Simulation summary

When La3Mn2Sb3O14 (R-3m, #166) is calculated with r2SCAN+U, the average QTAIM charge of La is 2.19 e, the average QTAIM charge of Mn is 1.56 e, the average QTAIM charge of Sb is 3.07 e and the average QTAIM charge of O is -1.35 e.
When Ti2Rh3Ge (Cmmm) is calculated with r2SCAN, the orbital-resolved DOS at EF for Ti 3d (eV⁻¹ per Ti atom) is 1.41, the orbital-resolved DOS at EF for Rh 4d (eV⁻¹ per Rh atom) is 0.53, the orbital-resolved DOS at EF for Ge 4s (eV⁻¹ per Ge atom) is 0.060 and the orbital-resolved DOS at EF for Ge 4p (eV⁻¹ per Ge atom) is 0.30.
We ran r2SCAN on Y6Co2Al (Immm, #71) and found that its mean Bader basin volume V_Bader of Y is 20.8 Å^3, its mean Bader basin volume V_Bader of Co is 26.9 Å^3 and its mean Bader basin volume V_Bader of Al is 42.3 Å^3.
We ran r2SCAN on Zr6PtSn2 (P-62m) and found that its total DOS at the Fermi energy calculated with SOC is 0.79 per eV per atom.
When Mg12PdCu6 (Im-3) is calculated with r2SCAN, the free-carrier plasma frequency is 4.76 eV, the vF,rms is 7.55 ×10⁵ m/s and the ρλ is 18.0 ×10⁻¹⁶ Ω m².
We ran r2SCAN on Nb2VCo9 (P4/mmm, #123) and found that its Nb magnetic moment is -0.33 Bohr magnetons and its V magnetic moment is -1.12 Bohr magnetons.
We ran r2SCAN+U on TlPuO3(SeO3) (P1) and found that its n(Tl 6s) per atom summed over filled states is 1.8, its occupied Tl 6s band center relative to the valence band maximum is -2.15 eV, its n(Tl 6p) per atom summed over filled states is 0.4, its occupied Tl 6p band center relative to the valence band maximum is -2.59 eV, its n(Pu 6d) per atom summed over filled states is 1.6 and its occupied Pu 6d band center relative to the valence band maximum is -3.74 eV.
When TmWO4Br (P-1) is calculated with r2SCAN, the shear elastic modulus is 28.0 GPa, the E is 73.3 GPa, the Poisson's ratio σ is 0.31, the ρ_calc is 6.79 g/cm³, the bulk modulus is 63.3 GPa and the universal anisotropy index A^U is 1.1.
We ran r2SCAN+rVV10 on InSbTe3 (P21/m, #11) and found that its shear elastic modulus is 15.2 GPa, its E is 39.1 GPa, its Poisson's ratio σ is 0.28, its ρ_calc is 6.36 g/cm³, its bulk modulus is 28.5 GPa and its universal anisotropy index A^U is 0.59.
When CsCeFeS3 (P21/m) is calculated with r2SCAN+rVV10, the V/N is 29 Å³/atom.
We ran r2SCAN+rVV10 on Mg(BF4)2 (C2/m, #12) and found that its electron effective mass in a direction tilted 11 degrees from the c axis is 0.60 mₑ, its CB effective mass me* at 11° from the a* direction is 0.64 mₑ and its conduction-band effective mass along b is 0.67 mₑ.
When La3YBi5 (P63/mcm, #193) is calculated with r2SCAN+rVV10, the Im ε_inter at ħω = 3 eV is 16 and the Im ε_inter at ħω = 5 eV is 8.6.
We ran r2SCAN on Mg5In8Sn (I-4, #82) and found that its heat of formation is 0.0 eV per atom.
We ran r2SCAN+rVV10 shifted to the HSE06 gap on RbNaPaBr6 (P-31c, #163) and found that its direct absorption edge (α = 1 μm⁻¹) is 4.78 eV, its calculated energy difference ΔE (absorption onset minus band gap) is 1.39 eV, its direct absorption edge (α = 10 μm⁻¹) is 5.89 eV, its α_direct at λ = 589 nm is 0.00 per μm and its ideal solar conversion efficiency of a 0.5 micron thick PV cell without phonon-assisted absorption is 0.1 %.
When Ba4RhAsBr2 (P2/m) is calculated with r2SCAN+rVV10, the n(Ba 5p) per atom summed over filled states is 6.0, the occupied Ba 5p band center relative to the valence band maximum is -13.03 eV, the n(Rh 4d) per atom summed over filled states is 9.2, the occupied Rh 4d band center relative to the valence band maximum is -0.62 eV, the n(As 4s) per atom summed over filled states is 1.8 and the occupied As 4s band center relative to the valence band maximum is -8.53 eV.
We ran r2SCAN on YAg6In6 (Immm) and found that its mean Bader basin volume V_Bader of Y is 18.6 Å^3, its mean Bader basin volume V_Bader of Ag is 19.5 Å^3 and its mean Bader basin volume V_Bader of In is 22.5 Å^3.